Computed values

Within r2SCAN, Zr2Fe3Ru [P63/mmc] is found to have a Zr-site Vzz of 0.21 ×10²¹ V/m², an EFG asymmetry parameter η at the Zr site of 0.00, a size of the Zr NMR quadrupolar coupling CQ of 0.909 MHz, a highest-frequency Zr NQR line of 0.273 MHz, a Fe-site Vzz of -3.61 ×10²¹ V/m² and an EFG asymmetry parameter η at the Fe site of 0.67.